Calculated properties

Pd6GeSi2 (P3), neutral vacant silicon site (Va_{Si}) (site 2 of 2), 27-atom cell by r2SCAN+rVV10 => density of states N(E) averaged over approximately EF ± 0.4 eV 0.333 states/eV per atom
güggenite (MgCu2O3) by LDA => density of states N(E) averaged over approximately EF ± 0.4 eV 0.346 states/eV per atom
Ag3Al5 (Amm2), neutral Al-on-Ag antisite (next to 4 Ag and 8 Al), 32-atom cell by PBEsol => density of states N(E) averaged over approximately EF ± 0.4 eV 0.344 states/eV per atom
NaCd2Ga (F-43m) by r2SCAN+D4 (remark: doubtful) => density of states N(E) averaged over approximately EF ± 0.4 eV 0.299 states/eV per atom
NbMo3S8 (Pmm2), substitutional phosphorus impurity at the sulfur site (P_{S}) (site 1 of 4), 1 in 16 by PBE+D3(BJ) => density of states N(E) averaged over approximately EF ± 0.4 eV 0.293 states/eV per atom
FeCoPt2 (Cmmm), substitutional nickel impurity at the cobalt site (Ni_{Co}) (next to 2 Co, 2 Fe and 8 Pt), 25% Ni by LDA => density of states N(E) averaged over approximately EF ± 0.4 eV 1.164 states/eV per atom, spin polarisation near the Fermi level -32.54 %, net spin magnetisation per cell 19.9 μ_B, maximum spin magnetic moment on a single atom 2.804 μ_B
NbReSi (P-62m), Ge substituting for Si (6-fold site), 11.1% Ge by PBE => density of states N(E) averaged over approximately EF ± 0.4 eV 0.514 states/eV per atom
C54 TiGe2, neutral interstitial oxygen (O_{i}), 36-atom cell by r2SCAN+D3(BJ)-ATM => density of states N(E) averaged over approximately EF ± 0.4 eV 0.365 states/eV per atom
PdAu (R-3m), substitutional platinum impurity at the gold site (Pt_{Au}), under +1% of biaxial strain in the (0001) plane ({111} on the underlying cubic axes), 12.5% Pt by LDA (remark: doubtful) => density of states N(E) averaged over approximately EF ± 0.4 eV 0.830 states/eV per atom
Ag6InSn (P4/mmm) by PBEsol (remark: doubtful) => density of states N(E) averaged over approximately EF ± 0.4 eV 0.316 states/eV per atom
PtSeTe (P3m1) by LDA+SOC => density of states N(E) averaged over approximately EF ± 0.4 eV 0.339 states/eV per atom
VMoS2Se2 (P-6m2), neutral antisite molybdenum on the vanadium sublattice (Mo_{V}), 24-atom cell by PBE+D3(BJ) => density of states N(E) averaged over approximately EF ± 0.4 eV 0.333 states/eV per atom, spin polarisation near the Fermi level -6.87 %, net spin magnetisation per cell 1.116 μ_B, maximum spin magnetic moment on a single atom 0.333 μ_B
CsAg4Se3 (P4/mmm), N substituting for Se (4-fold site), 1 in 12 by r2SCAN => density of states N(E) averaged over approximately EF ± 0.4 eV 0.475 states/eV per atom
RbBiO3 (Pm-3m) by PBEsol => density of states N(E) averaged over approximately EF ± 0.4 eV 0.318 states/eV per atom, Voigt–Reuss–Hill shear modulus 71.72 GPa, Hill-averaged Young's modulus 169.8 GPa, stiffness matrix element C11 226.3 GPa, stiffness matrix element C12 21.16 GPa, stiffness matrix element C44 56.26 GPa
MgAl5 (C2/m) by PBE => density of states N(E) averaged over approximately EF ± 0.4 eV 0.404 states/eV per atom
La4Au2CuAgAl12 (I4mm) by PBEsol => density of states N(E) averaged over approximately EF ± 0.4 eV 0.288 states/eV per atom, E_mix (ref. La2AuAgAl6 and La2AuCuAl6, both P4mm) -0.961 meV per atom
Sn3Ge2Si (P3m1), neutral Si vacancy, 24-atom cell by PBE (remark: doubtful) => density of states N(E) averaged over approximately EF ± 0.4 eV 0.316 states/eV per atom
NbMoTe4 (P-6m2), neutral Mo interstitial, 24-atom cell by optB88-vdW (remark: doubtful) => density of states N(E) averaged over approximately EF ± 0.4 eV 0.354 states/eV per atom
VTaNbC3 (P3m1), neutral vacant vanadium site (Va_{V}), 24-atom cell by WC => density of states N(E) averaged over approximately EF ± 0.4 eV 0.331 states/eV per atom
CSi3 (P3m1), neutral vacant silicon site (Va_{Si}) (next to 1 C), 36-atom cell by r2SCAN => density of states N(E) averaged over approximately EF ± 0.4 eV 0.109 states/eV per atom
Si2CGe (P-4m2) by GFN1-xTB (tight binding) => density of states N(E) averaged over approximately EF ± 0.4 eV 0.148 states/eV per atom
NbWS2Se2 (P-6m2), substitutional bismuth impurity at the tungsten site (Bi_{W}), 1 in 4 by LDA => density of states N(E) averaged over approximately EF ± 0.4 eV 0.517 states/eV per atom
Hf4CN3 (Pm-3m), neutral antisite nitrogen on the carbon sublattice (N_{C}), 32-atom cell by r2SCAN => density of states N(E) averaged over approximately EF ± 0.4 eV 0.276 states/eV per atom
MoCr3B4 (Amm2) by PBEsol => density of states N(E) averaged over approximately EF ± 0.4 eV 0.627 states/eV per atom
SrHfCu2Sb4 (P4mm), neutral interstitial oxygen (O_{i}), 32-atom cell by PBE => density of states N(E) averaged over approximately EF ± 0.4 eV 0.354 states/eV per atom
rutile OsO2, substitutional phosphorus impurity at the oxygen site (P_{O}), 1 in 16 by vdW-DF-C09 => density of states N(E) averaged over approximately EF ± 0.4 eV 0.529 states/eV per atom
NbAs2 (I4/mmm), neutral antisite arsenic on the niobium sublattice (As_{Nb}), 27-atom cell by PBE+D3(BJ) => density of states N(E) averaged over approximately EF ± 0.4 eV 0.441 states/eV per atom
HfNbCN (P4/mmm) by vdW-DF-cx => density of states N(E) averaged over approximately EF ± 0.4 eV 0.348 states/eV per atom
NiTeSe (P3m1), substitutional cobalt impurity at the nickel site (Co_{Ni}), 1 in 9 by r2SCAN+rVV10 => density of states N(E) averaged over approximately EF ± 0.4 eV 0.431 states/eV per atom
NbRuB (P-62m), substitutional sulfur impurity at the boron site (S_{B}) (9-fold site), 11.1% S by PBE => density of states N(E) averaged over approximately EF ± 0.4 eV 0.481 states/eV per atom
CoAuAs2S2 (P2_1) by PBE => density of states N(E) averaged over approximately EF ± 0.4 eV 0.520 states/eV per atom
HfVSi (P4/nmm), Al substituting for Si, 1 in 8 by AM05 => density of states N(E) averaged over approximately EF ± 0.4 eV 0.523 states/eV per atom